{"compound": "CH3C(CH2)NH2/Rh(111)", "method": "rev-vdW-DF2", "shortest C-Rh distance (adsorbate C, surface Rh) [Å]": 2.14, "shortest N-Rh distance (adsorbate N, surface Rh) [Å]": 2.14, "maximum C-C bond length within the adsorbate [Å]": 1.51, "length of the C–N bond in the adsorbed state [Å]": 1.46}
{"compound": "(benzene)(1,3-cyclohexadiene)ruthenium adsorbed on α-cristobalite SiO2(101) with 4.9 single silanols per nm²", "system": "coverage 0.61 per nm², intact", "method": "r²SCAN+rVV10", "distortion energy of the surface on adsorption [eV]": 0.18, "energy cost of distorting the adsorbate from its free geometry to its adsorbed geometry [eV]": 0.04, "adsorbate-slab interaction energy, excluding deformation energies [eV]": -1.06, "non-local dispersion part of the adsorption energy [eV]": -0.47}
{"compound": "polar orthorhombic HfO2 (space group Pca2_1) with 6.25% of the cations replaced by Nb and 3.12% of the anions replaced by N", "system": "zero stress, one Hf30Nb2O62N2 SQS supercell, coherent switching path through the t-phase", "method": "r²SCAN+rVV10", "remark": "this method missed its lab check; the tetragonal structure is distorted; real films switch at far lower fields", "intrinsic Ec from the steepest slope of the path (forward) [MV/cm]": 17.1, "Ec,int from the path's maximum slope, backward direction [MV/cm]": 19.8}
{"compound": "dissociation of adsorbed Si3H8 into SiH3SiHSiH3* and H* on Si-terminated t-WSi2(112) (tetragonal)", "method": "rev-vdW-DF2", "Si-H separation at the saddle point for the dissociating bond [Å]": 1.63, "modulus of the imaginary harmonic frequency of the transition structure on a rigid slab [cm⁻¹]": 178, "net Bader charge of the adsorbate at the transition state [e]": -0.11, "ΔZPE‡ (forward) [eV]": -0.07}
{"compound": "cation-codoped polar orthorhombic HfO2 containing La (6.25% of cation sites) and Mo (3.12% of cation sites)", "system": "cell and ions relaxed to zero stress, single Hf29La2MoO64 SQS cell", "method": "r2SCAN", "⟨ε^S⟩, static relative permittivity": 24.9, "static dielectric tensor component ε11 at fixed strain, with 1 along the long axis a": 21.0, "ε22(0), electronic plus ionic, at fixed strain": 27.8, "εc at fixed strain (static, polar axis)": 26.0}
{"compound": "Gd-doped polar orthorhombic ZrO2 (Pca2₁) with Gd on 6.25% of cation sites and charge-compensating vacancies on 1.56% of O sites", "system": "uniform switching with polar-spacer interchange, (001) film, ε_biax = -2%, one quasirandom Zr30Gd2O63 cell", "method": "HSE06 on r²SCAN+rVV10 geometries", "remark": "not checked against measurements", "transition-state energy for polarization switching, relative to the initial polar state [meV per formula unit]": 23.5}
{"compound": "CHC* → C2* + H* on the Mo/N-terminated β-Mo2N(001) surface", "method": "rev-vdW-DF2", "remark": "not checked against measurements", "reaction energy with each species adsorbed separately [eV]": 0.12}
{"compound": "bare W(110)", "system": "reaction MoF6 → MoF5* + F* at a full inhibitor layer of bis(dimethylamino)dimethylsilane (bound by SiMe2(NMe2)2 → SiC4H12N* + C2H6N*; 1.3 per nm²), 1.48 nm² cell", "method": "r²SCAN+rVV10", "remark": "not checked against measurements; an unconfirmed saddle; other bonds change too; the inhibitors move aside, over an unknown barrier", "transition-state energy referenced to the reactants at infinite separation [eV]": -3.05, "barrier height measured from the adsorbed state [eV]": 0.16, "ΔETS = ETS(with inhibitor) − ETS(without inhibitor), best site on each surface [eV]": 0.20}
{"compound": "perovskite SrTiO3", "system": "(111) film at +2% biaxial strain, space group Cc, pseudocubic axes a ≤ b ≤ c, single domain at 0 K and fixed strain", "method": "PBEsol", "remark": "the same calculation in r2SCAN+rVV10 missed its lab check; functionals give different space groups; seems to include a switch that may be irreversible; the cell is polar, so this may be a frozen ferroelectric's response; omits the quantum motion that keeps real SrTiO3 non-polar", "out-of-plane dielectric constant between fields of ±1 MV/cm": 298, "change in out-of-plane polarization from 0 to 1 MV/cm, for the stiffer sign of the field [μC cm⁻²]": 24.40, "volumetric energy storage density (ESD) at 1 MV/cm across the film thickness in the stiffer bias polarity [J/cm³]": 4.72}
{"compound": "surface reaction AlH3F* → AlH2F* + H* on the Al-terminated γ-TiAl(110) surface", "method": "rev-vdW-DF2", "remark": "this method missed its lab check; a bond is so stretched that an adsorbate may be little more than its pieces", "ETS − EIS, with the adsorbed reactant as initial state [eV]": 0.24}
{"compound": "PdSi", "space_group": "Pnma", "system": "off-center Cl on Pd's site", "method": "PBEsol", "remark": "not checked against measurements", "ΔEf relative to the most stable Cl site (Pd-rich limit set by E_f = 0 for a native defect) [eV]": 2.62, "ΔEf relative to the most stable Cl site (Si-rich limit set by E_f = 0 for a native defect) [eV]": 0.00, "ΔEf relative to the most stable Cl site (midpoint chemical potentials) [eV]": 1.02}
{"compound": "amorphous TiO2", "system": "reaction Ti-O + HF → Ti-F + H-O of one molecule with one Ti-O bond, at one 1.78 Å bond picked for a low transition state, with the attacked Ti bonded to 5 O, and the leaving O to 2 Ti at an angle of 131° to the bond, with the molecule beside it, before it reacts", "method": "r²SCAN+rVV10", "remark": "a learned potential made the glass; other bonds change too", "interatomic distance from the attacked Ti center to the leaving-group O [Å]": 1.82, "interatomic distance from the attacked Ti center to the F of the reacting molecule [Å]": 2.81, "F(molecule)–H(transferred) distance [Å]": 0.97, "interatomic distance between the departing O and the migrating H [Å]": 1.59}
{"compound": "amorphous indium gallium zinc oxide with an atomic ratio of In:Ga:Zn = 4:1:1", "system": "In atom (bonded to 5 O; 2.55 Å from the defect) at interstitial H (charge -1; as a hydroxyl; nearest metals In at 2.4 Å, In at 2.4 Å, In at 2.5 Å, In at 2.9 Å and Ga at 3.0 Å)", "method": "r2SCAN", "remark": "such values missed their lab check, which had only other elements; a learned potential made the glass; metals trap two of the electrons, and in HSE06 such forms are almost never as stable as charge +1; includes a lasting rearrangement of the glass", "¹¹⁵In NMR quadrupolar coupling parameter C_Q [MHz]": 297, "quadrupole asymmetry parameter η": 0.12}
{"compound": "Mn_4 on TiN(111) whose next N layer is fully replaced by NH", "system": "lowest-energy 3D or upright configuration", "method": "r²SCAN+rVV10", "remark": "an idealized termination", "min. d(Mn–Mn), intracluster [Å]": 2.58, "shortest distance to a surface N atom [Å]": 2.06, "overall charge state of the cluster from Bader charge analysis [e]": 2.41, "net Hirshfeld spin moment of the cluster [Bohr magnetons]": 0.6, "energy to detach the cluster from the support with its shape held frozen (positive if bound) [eV]": 5.43}
{"compound": "substitutional O_N in the a-HfO2-based stack between TiN(001) electrodes, O excess 5.2 nm⁻²", "system": "interface 1, electrode-side interfacial plane, coordination 1 Hf + 5 Ti, 8.6×10^13 cm^-2", "method": "PBEsol", "remark": "one site in one model", "oxygen Bader charge [e]": -1.33}
{"compound": "non-crystalline In2O3", "system": "O atom (bonded to 3 In at 2.06 to 2.13 Å), defect-free, melt-quenched sample 1", "method": "HSE06 on r²SCAN geometries", "remark": "such values missed their lab check; a learned potential made the glass", "C_Q(¹⁷O) [MHz]": 4.72}
{"compound": "amorphous indium gallium zinc oxide with an atomic ratio of In:Ga:Zn = 3:1:1", "system": "O atom (bonded to 2 In and 1 Zn; 2.84 Å from the defect) at an O vacancy (charge +2; the missing O was bonded to 2 In and 2 Zn; nearest metals In at 2.0 Å, Zn at 2.3 Å, Zn at 2.3 Å, In at 3.0 Å and Zn at 3.4 Å)", "method": "HSE06 on r²SCAN geometries", "remark": "such values missed their lab check; a learned potential made the glass; includes a lasting rearrangement of the glass", "C_Q(¹⁷O) [MHz]": 4.34}
{"compound": "amorphous indium gallium zinc oxide with an atomic ratio of In:Ga:Zn = 2:3:1", "system": "O atom (neighbours Ga at 1.84 Å (which has 4 O), Ga at 1.85 Å (4 O), In at 2.16 Å (4 O); 2.43 Å from the defect) at an O vacancy (charge +1; the missing O was bonded to 2 In and 1 Ga; nearest metals In at 2.3 Å, In at 2.4 Å, Ga at 2.9 Å, In at 3.0 Å and Zn at 3.4 Å)", "method": "LAK on r²SCAN geometries", "remark": "not checked against measurements; a learned potential made the glass; it may ionize in a larger cell; this form is never the stable one in HSE06", "oxygen-17 isotropic hyperfine coupling (HFC) [MHz]": -118, "¹⁷O hyperfine coupling Axx (smallest-magnitude principal value) [MHz]": -111, "¹⁷O hyperfine principal value (intermediate in magnitude) [MHz]": -111, "¹⁷O hyperfine tensor eigenvalue of greatest magnitude [MHz]": -132}
{"compound": "amorphous indium gallium zinc oxide with an atomic ratio of In:Ga:Zn = 1:3:6", "system": "H atom (neighbours Zn at 1.66 Å (which has 3 O), Zn at 1.73 Å (3 O); nearest O at 2.52 and 2.53 Å) at interstitial H (charge 0; as H on metal; nearest metals Zn at 1.7 Å, Zn at 1.7 Å, Zn at 2.8 Å, Zn at 3.0 Å and Zn at 3.1 Å)", "method": "HSE06 on r²SCAN geometries", "remark": "a learned potential made the glass; the structure isn't a minimum in HSE06; this form is never the stable one in HSE06", "Ns↑ − Ns↓ in the atom's PAW sphere [electrons]": 0.137}
{"compound": "reaction SiClOH* → OH* + SiCl* on Mo/Si-terminated tetragonal MoSi2(110)", "method": "rev-vdW-DF2", "remark": "this method missed its lab check", "ETS − EIS, with the adsorbed reactant as initial state [eV]": 0.85}
{"compound": "F on O's site in amorphous In-Ga oxide (In:Ga = 3:1)", "system": "at an O site originally bonded to Ga at 1.85 Å, In at 2.17 Å, In at 2.31 Å, In at 2.32 Å, Fermi level at the conduction band minimum, against ½F2 and ½O2", "method": "r2SCAN", "remark": "a learned potential made the glass; not checked against measurements; one site in one model; in a larger cell the conduction band may take its electrons; includes a lasting rearrangement of the glass", "formation energy in charge state -1 [eV]": 2.61}
{"compound": "amorphous indium gallium zinc oxide with an atomic ratio of In:Ga:Zn = 1:1:4", "system": "O atom (bonded to 1 In and 4 Zn; to 4 Zn without the defect; 3.63 Å from the defect) at interstitial H (charge +1; as a hydroxyl; nearest metals In at 2.5 Å, Zn at 2.5 Å, Zn at 2.5 Å, Zn at 2.7 Å and In at 2.8 Å)", "method": "HSE06 on r²SCAN geometries", "remark": "such values missed their lab check; a learned potential made the glass; includes a lasting rearrangement of the glass", "C_Q(¹⁷O) [MHz]": 2.08}
{"compound": "MgCu4In", "space_group": "F-43m", "method": "r2SCAN", "remark": "not checked against measurements", "Mg-s fraction of the projected DOS at the Fermi energy [%]": 3, "Mg p contribution to the projected density of states at the Fermi level [%]": 3, "Cu-s fraction of the projected DOS at the Fermi energy [%]": 12, "Cu p contribution to the projected density of states at the Fermi level [%]": 16, "PDOS_Cu-d(EF)/ΣPDOS(EF) [%]": 24, "In-s fraction of the projected DOS at the Fermi energy [%]": 2}
{"compound": "unrelaxed (coherent) Si0.5Ge0.5(001)-(2×1) layer with the in-plane lattice of Si, −2.0% strain, Cl-terminated surface", "system": "reaction GeH4(g) + Cl* → H* + GeH3Cl(g) (exchange with a surface group; the two bonds swap partners) at a surface Si atom, lateral cell area of 2.36 nm²", "method": "transition-state theory on r²SCAN+rVV10", "remark": "not checked against measurements; one random arrangement of the alloy", "log rate (base 10, s⁻¹ per free site) with the gas at 1 Torr as the initial state, at 400 °C": -8.1, "log rate (base 10, s⁻¹ per free site) with the gas at 1 Torr as the initial state, at 600 °C": -5.5, "log rate (base 10, s⁻¹ per free site) with the gas at 1 Torr as the initial state, at 800 °C": -3.8, "log rate (base 10, s⁻¹ per free site) with the gas at 1 Torr as the initial state, at 1000 °C": -2.6}
{"compound": "cobalt monoaluminide", "space_group": "Pm-3m", "system": "suspended 0.42 nm diameter [111]-oriented nanowire, 6-atom Al3Co3 repeat unit, axial transport at 300 K", "method": "PBEsol", "remark": "not checked against measurements", "ballistic conductance Gb with EF shifted by -0.2 eV [G₀]": 2.81, "ballistic conductance Gb with EF shifted by -0.1 eV [G₀]": 3.14, "ballistic conductance Gb with EF shifted by +0.1 eV [G₀]": 3.36, "ballistic conductance Gb with EF shifted by +0.2 eV [G₀]": 2.27}
{"compound": "aluminium antimonide", "space_group": "F-43m", "system": "(110) antiphase boundary, 3% compressive strain normal to the plane, including the work done against the constant normal stress, periodic repeat of 30 Å", "method": "TASK on r²SCAN geometries", "remark": "not checked against measurements", "calculated bandgap narrowing [eV]": 0.434, "valence band maximum relative to that of the perfect crystal [eV]": 0.342, "ΔEc relative to the perfect crystal (positive = higher in energy) [eV]": -0.092}
{"compound": "InGaZnO4", "space_group": "P2/m", "system": "N on O's site next to Si on Ga's site, Ga and Zn ordered in rows, charge 0, C1 symmetry, local vibrational mode: the 4th highest of 4", "method": "r2SCAN", "remark": "its lab check passed, but had no case like this", "mode frequency (harmonic) [cm⁻¹]": 775, "harmonic vibrational frequency with silicon-30 substituted for the defect's silicon-28 atom [cm⁻¹]": 767, "harmonic vibrational frequency with the defect's ¹⁴N replaced by ¹⁵N [cm⁻¹]": 774, "ω_harm (¹⁶O→¹⁸O, one O at 1.68 Å from defect Si) [cm⁻¹]": 753}
{"compound": "4H-SiC(0001) with each outermost Si capped by one OH", "system": "Hf atom (bonded to 4 F, and to 3 O of the surface) of intact adsorbed HfF4, adsorbed at an areal density of 1.02/nm²", "method": "r²SCAN ΔSCF on r²SCAN+rVV10 geometries", "remark": "not checked against measurements; an idealized termination; less sure for a transition metal in a compound", "EB(Hf 4f7/2) − EB(Hf 4f7/2 of Hf bonded to 4 F in gas-phase HfF4) [eV]": -3.19, "Hf 4f7/2 BE shift, initial-state part (reference: Hf bonded to 4 F in gas-phase HfF4) [eV]": -1.42, "Hf 4f7/2 final-state shift (screening part only) vs. Hf bonded to 4 F in HfF4(g) [eV]": -1.77}
{"compound": "amorphous Al2O3 with 7.2 OH per nm²", "system": "reaction [C6H6N]* + MoCl5 → Cl* + [C6H6N]MoCl4 at a full inhibitor layer of aniline (bound by aniline + OH* → C6H6N* + H2O; 4.5 per nm²), 1.11 nm² cell", "method": "optB88-vdW//r²SCAN+rVV10", "remark": "not checked against measurements; one patch of a glass that a learned potential made; the slab has a lower form", "E(separated products) − E(separated reactants) [eV]": -0.20}
{"compound": "Ir_6 cluster on monolayer MoS2", "system": "most stable configuration found, no reaction with the surface", "method": "rev-vdW-DF2", "remark": "the same calculation in r2SCAN+rVV10 missed its lab check", "binding energy per atom relative to isolated adatoms (positive = bound) [eV]": 1.64, "E_form per atom (vs. bulk metal) [eV]": 2.62, "cohesive energy per atom of the adsorbed cluster, including its bonding to the surface, vs. free atoms (positive = bound) [eV]": 5.09}
{"compound": "[TiF3(OH)2]⁻(aq)", "system": "trig. bipyramidal, 2S + 1 = 1", "method": "ωB97M-V/SMD//B3LYP-D4 with no outer waters", "partial charge on Ti from IAO population analysis [e]": 1.62, "average IAO charge per F ligand [e]": -0.58, "average IAO charge per hydroxide ligand [e]": -0.44, "net atomic charge of the most positive H from IAO population analysis [e]": 0.403}
{"compound": "Mo(110) (clean surface)", "system": "reaction [C4H10O3P]* + Mo(cht)(CO)3 → [C4H10O3P]Mo(cht)(CO)2* + CO (Mo(cht)(CO)3 = tricarbonyl(cycloheptatriene)molybdenum) at a full inhibitor layer of butylphosphonic acid (bound by BuPO3H2 → PC4H10O3* + ½ H2; 5.9 per nm²), less one molecule per cell,, A = 1.54 nm², P = 10 Pa", "method": "transition-state theory on r²SCAN+rVV10", "remark": "not checked against measurements; a structure isn't fully relaxed; from a constrained structure, not a true saddle; the final products' energy is unknown; the reference layer relaxed to a lower form; with estimated vibrations", "log10 of the net turnover frequency in s⁻¹ at 150 °C, neglecting competing reactions": -55.3, "log10 of the net turnover frequency in s⁻¹ at 250 °C, neglecting competing reactions": -45.6, "log10 of the net turnover frequency in s⁻¹ at 350 °C, neglecting competing reactions": -38.9}